[HSE06 on r²SCAN geometries] InGaZnO4 with an amorphous structure, In atom (bonded to 5 O; 2.72 Å from the defect) at interstitial H (charge -1; as H on metal; nearest metals Zn at 1.6 Å, Zn at 1.8 Å, In at 2.7 Å, In at 2.7 Å and Zn at 3.2 Å) (remark: such values missed their lab check, which had only other elements; a learned potential made the glass; usually not the lowest form at this charge; includes a lasting rearrangement of the glass): QCC C_Q for In-115 = -201 MHz
[ωB97M-V/SMD//B3LYP-D4 with no outer waters] the aqueous conversion of [CrF3(OH)2(H2O)]²⁻ (octahedral, quartet) to [CrF3(OH)2]²⁻ (square pyramidal, quartet), balanced by liquid water (remark: not checked against measurements): standard free energy change ΔG° at 25 °C = 19.0 kJ/mol
[HSE06+rVV10 on r²SCAN+rVV10 geometries] one Zr adatom on free-standing monolayer 1H-MoS2 with three vacant S columns around one ring (remark: the same calculation in r2SCAN+rVV10 missed its lab check): binding energy at the global-minimum site with respect to the free atom, positive if bound = 7.70 eV, transition-state energy for penetration relative to the free atom = -5.44 eV, energy at the most stable site relative to an adatom on the pristine sheet = -4.57 eV, transition-state energy for passing through the sheet, relative to an adatom on the pristine sheet = -2.31 eV
[transition-state theory with Eckart tunneling on ωB97M-V//ωB97X-D3(BJ)] gas-phase addition Nb((CH3)3CN)(N(CH3)2)3 + H2 → NbH((CH3)3CNH)(N(CH3)2)3 (remark: not checked against measurements; may be far slower at low pressure): log10 of the reaction efficiency k/k_coll at 100 °C in the high-pressure limit = -21.1, log10 of the reaction efficiency k/k_coll at 200 °C in the high-pressure limit = -17.5, log10 of the reaction efficiency k/k_coll at 300 °C in the high-pressure limit = -15.0, log10 of the reaction efficiency k/k_coll at 400 °C in the high-pressure limit = -13.3
[r²SCAN+rVV10] monoclinic (P21/c) ZrO2 with Al on 6.25% of the cation sites and Ta on 6.25% of the cation sites, stress-free, one quasi-random Zr28Al2Ta2O64 cell: density = 5.999 g cm⁻³, effective frequency of the polar lattice vibrations = 347 cm-1
[HSE06 + Boltzmann transport with a constant mean free path] Sn5Li13 [P-3m1], r2SCAN structure (remark: the same calculation in r2SCAN missed its lab check; so anisotropic that a polycrystal's value can lie far from the mean): ordinary RH at 295 K (H ∥ a, low-field limit, negative if electron-like) = 5.01 ×10⁻¹⁰ m³/C, low-field ordinary Hall coeff. (295 K, B ∥ c, n-type negative) = 2.52 ×10⁻¹⁰ m³/C, direction-averaged ordinary low-field Hall coefficient RH at 295 K (negative for electrons) = 4.18 ×10⁻¹⁰ m³/C
[PBE0-D3(BJ)] gas-phase reaction SnMe3Ph → SnMe3 + Ph: r(Sn-C), leaving ligand, reactant geometry = 2.144 angstrom, total Mayer-Wiberg bond order to the leaving ligand = 0.84, relaxed force constant of the cleaved bond, before cleavage = 220 N/m, net Bader charge on the leaving group in the reactant = -0.44 e, De (frozen fragment geometries) = 345 kJ/mol
[r²SCAN+rVV10] HfO2 with the monoclinic P21/c structure, Sr acceptors on 6.25% of the cation sublattice, O-site vacancies (3.12%) providing charge compensation, stress-free, one quasi-random Hf30Sr2O62 cell (remark: not checked against measurements): mean optical dielectric constant = 4.46
[HSE06] Ge vacancy near the interface of coherently strained Si0.75Ge0.25 on a Si(001) substrate, 4.9 Å into the Si0.75Ge0.25 from interface 1, at a site bonded to 1 Ge + 3 Si (remark: one site in one model; this method missed its lab check): defect effective U parameter centered on charge state +1 = 0.06 eV, defect effective U parameter centered on charge state 0 = 0.67 eV, defect effective U parameter centered on charge state -1 = 0.21 eV
[PBEsol] rhodium [Fm-3m], random distribution of interstitial nitrogen, 12.0 per 100 lattice sites: root mean square deviation (RMSD) of atomic positions from the lattice sites = 0.11 angstrom, largest principal strain against the perfect crystal at equal volume (in any cell, uncertain by up to 2 points) = 0.4 %, average number of Rh neighbors per interstitial atom = 5.9
[optB88-vdW//r²SCAN+rVV10] hydroxylated m-ZrO2(-111) surface (4.5 bridging OH/nm²), reaction O-H* + HfCp2Me2 → O-Hf(C5H5)2Me* + CH4 (HfCp2Me2 = bis(cyclopentadienyl)dimethylhafnium), 1.33 nm² cell (remark: r2SCAN+rVV10 missed its lab check on barriers): ETS relative to the separated reactants = -0.68 eV
[r2SCAN] amorphous InGaZnO_x (In/Ga/Zn molar ratio 2/1/2), Zn atom (bonded to 4 O; 2.76 Å from the defect) at interstitial H (charge +1; as a hydroxyl; nearest metals In at 2.6 Å, In at 2.7 Å, Zn at 2.7 Å, Zn at 2.8 Å and Zn at 3.0 Å) (remark: such values missed their lab check; a learned potential made the glass): ⁶⁷Zn NMR quadrupolar coupling parameter C_Q = -23.2 MHz, quadrupolar asymmetry parameter ηQ = 0.58